Simulation summary

compound; symmetry; theory; result
Al2AgY6; Immm; DFT-r2SCAN; "nearest neighbours (Al–Al) 2.56 Å; nearest neighbours (Y–Al) 2.94 Å; nearest neighbours (Y–Ag) 3.17 Å"
TlAgCa2Cl6; R3; r2SCAN+rVV10; "mean Bader charge (Tl) 0.75 e; mean Bader charge (Ag) 0.64 e; mean Bader charge (Ca) 1.60 e; mean Bader charge (Cl) -0.76 e"
IrBiCa2O6; R-3; DFT-HSE06; calculated least direct gap 1.33 eV
Cs2HgSiCl6; Fm-3m; r2SCAN+rVV10; "nearest neighbours (Si–Cl) 2.23 Å; nearest neighbours (Hg–Cl) 3.12 Å; nearest neighbours (Cs–Cl) 3.81 Å"
CsCuZrTeS2; Cmcm; r2SCAN+rVV10; "nearest neighbours (Cu–S) 2.27 Å; nearest neighbours (Cu–Te) 2.59 Å; nearest neighbours (Zr–S) 2.60 Å; nearest neighbours (Cs–S) 3.45 Å"
CuCdCl4·4H2O; P-1; r2SCAN+rVV10 shifted to the HSE06 gap; "onset of direct absorption at 1 per μm 3.80 eV; calculated onset above band gap 0.23 eV; onset of direct absorption at 10 per μm 4.89 eV; direct absorption at 589 nm 0.00 per μm; efficiency of an ideal solar cell 0.5 μm thick by direct absorption 0.5 %"
CrFeCoAl; F-43m; DFT-r2SCAN; "states at the Fermi level per eV per atom of its element (Cr 3d) 0.25; states at the Fermi level per eV per atom of its element (Fe 3d) 0.21; states at the Fermi level per eV per atom of its element (Co 3d) 0.037; states at the Fermi level per eV per atom of its element (Al 3p) 0.041"
HfGeBr6; C2/m; r2SCAN+rVV10; "hole mass (at 2° from [101]) 0.26 m_e; hole mass (along [10−1]) 0.63 m_e; hole mass (along b) 3.2 m_e"
In3ScF6; I4/m; DFT-r2SCAN; "electrons per atom (filled shells, Sc 3d) 1.0; band centre from the valence band top (filled shells, Sc 3d) -5.11 eV; electrons per atom (filled shells, In 5s) 1.8; band centre from the valence band top (filled shells, In 5s) -2.06 eV; electrons per atom (filled shells, In 5p) 0.5; band centre from the valence band top (filled shells, In 5p) -4.33 eV"
InNbTiC; P-6m2; DFT-r2SCAN; "electrons per atom (filled shells, In 5p) 2.2; band centre from the Fermi level (filled shells, In 5p) -3.13 eV; electrons per atom (filled shells, C 2p) 3.2; band centre from the Fermi level (filled shells, C 2p) -4.08 eV"
Dy2PmNa3Te6; C2/m; r2SCAN+rVV10; "nearest neighbours (Dy–Te) 3.08 Å; nearest neighbours (Pm–Te) 3.14 Å; nearest neighbours (Na–Te) 3.18 Å"
CsZnTiOF5; Imma; r2SCAN + spin-orbit coupling; r2SCAN gap with the coupling 3.64 eV
ScFeCo2C; P4/mmm; DFT-r2SCAN; "reflectance (450 nm) 47 %; reflectance (550 nm) 50 %; reflectance (633 nm) 48 %; reflectance (650 nm) 48 %"
Ga6IrNi5; C2/m; DFT-r2SCAN; "electrons per atom (filled shells, Ga 4p) 2.4; band centre from the Fermi level (filled shells, Ga 4p) -4.93 eV"
GaNi2SeS2; P1; DFT-r2SCAN; volume 18.7 Å³/atom
K2MgBeP2; Ibam; r2SCAN+rVV10; "electron mass (along a) 0.35 m_e; electron mass (along c) 0.36 m_e; electron mass (along b) 1.3 m_e"
C12H24Br2N6S3Zn; R3; r2SCAN+rVV10; nearest neighbours (Zn–Br) 2.49 Å
Ba2RhIrSn4; Amm2; DFT-r2SCAN; states at the Fermi level 0.43 per eV per atom
NaZnSiO4H; P2_12_12_1; r2SCAN + spin-orbit coupling; "valence spin splitting 0.00 meV; conduction spin splitting 0.00 meV"
Bi2Sr6NSe; P2_1/c; r2SCAN+rVV10; "electrons per atom (filled shells, Bi 6s) 1.8; band centre from the Fermi level (filled shells, Bi 6s) -11.38 eV; electrons per atom (filled shells, Bi 6p) 4.8; band centre from the Fermi level (filled shells, Bi 6p) -2.82 eV; electrons per atom (filled shells, N 2p) 4.9; band centre from the Fermi level (filled shells, N 2p) -2.98 eV"
BaGdAgS3; Cmcm; r2SCAN+rVV10; "electron density of states mass 0.83 m_e; effective density of conduction states at 300 K 1.9e+19 per cm³; distance to the next conduction band of its spin 0.28 eV; hole mass 0.92 m_e; hole density of states mass 0.96 m_e; effective density of valence states at 300 K 2.4e+19 per cm³"
NiVZr; Amm2; DFT-r2SCAN; "magnetisation 0.059 T; spin polarisation at Fermi level -2 %"
IrBiBa2O6; P-1; r2SCAN shifted to the HSE06 gap; "refractive index at long wavelengths 3.07; electronic permittivity 9.45; refractive index at 589 nm 2.37; birefringence at long wavelengths 0.685; birefringence at 589 nm 0.731; onset of direct absorption at 1 per μm 1.31 eV"
Ba4SbAs2; I-42d; r2SCAN+rVV10; "mean Bader charge (Ba) 1.26 e; mean Bader charge (Sb) -1.62 e; mean Bader charge (As) -1.71 e"